Calculated properties

Y6Cu6Te2Se in P-62m; mBEEF (remark: doubtful: it includes the strain energy of another functional's geometry); E_f: -0.84 eV/atom
NbMo4WCN5 in Pm; r²SCAN; E_f: -0.53 eV/atom